Simulation summary

At the TASK level, CsTaSb2O8 in C2/m shows an onset of strong absorption (10 per μm) of 4.862 eV, a reflectance at 589 nm of 7.521 %, a refractive index at 589 nm of 1.756, an extinction coefficient at 589 nm of 0.000, a refractive index at 193 nm of 1.970 and an extinction coefficient at 193 nm of 0.754.
At the HSE06 level, Pb3SnSe4 in I4/mmm shows an onset of strong absorption (10 per μm) of 1.437 eV, a reflectance at 589 nm of 50.14 %, a refractive index at 589 nm of 5.319, an extinction coefficient at 589 nm of 1.656, a refractive index at 193 nm of 0.815 and an extinction coefficient at 193 nm of 1.524.
At the SCAN level, cubic inverse perovskite Ca3GeO shows an onset of strong absorption (10 per μm) of 1.083 eV, a reflectance at 589 nm of 35.49 %, a refractive index at 589 nm of 3.349, an extinction coefficient at 589 nm of 1.361, a refractive index at 193 nm of 1.137 and an extinction coefficient at 193 nm of 1.436.
According to HSE06, BeAg2SiTe3S in P1 has an onset of strong absorption (10 per μm) of 2.806 eV, a reflectance at 589 nm of 24.78 %, a refractive index at 589 nm of 2.983, an extinction coefficient at 589 nm of 0.003, a refractive index at 193 nm of 2.082 and an extinction coefficient at 193 nm of 1.943.
At the HLE17 level, WMo3S2Se6 in P3m1 shows an onset of strong absorption (10 per μm) of 1.609 eV, a reflectance at 589 nm of 46.55 %, a refractive index at 589 nm of 4.885, an extinction coefficient at 589 nm of 1.388, a refractive index at 193 nm of 1.296 and an extinction coefficient at 193 nm of 2.029.
At the r2SCAN level, Ba2CaB6O12 in R-3 shows an onset of strong absorption (10 per μm) of 7.303 eV, a reflectance at 589 nm of 6.581 %, a refractive index at 589 nm of 1.690, an extinction coefficient at 589 nm of 0.000, a refractive index at 193 nm of 1.994 and an extinction coefficient at 193 nm of 0.030.
According to MGGAC, Lu2Te3 in R-3m has an onset of strong absorption (10 per μm) of 2.552 eV, a reflectance at 589 nm of 26.57 %, a refractive index at 589 nm of 3.128, an extinction coefficient at 589 nm of 0.014, a refractive index at 193 nm of 1.779 and an extinction coefficient at 193 nm of 1.407.
According to r2SCAN+D3(BJ), montroydite (HgO) in Pnma has an onset of strong absorption (10 per μm) of 2.838 eV, a reflectance at 589 nm of 21.74 %, a refractive index at 589 nm of 2.723, a refractive index at 193 nm of 1.811 and an extinction coefficient at 193 nm of 1.067. Experiment gives it a refractive index of 2.6 (at 589 nm, higher of two listed values).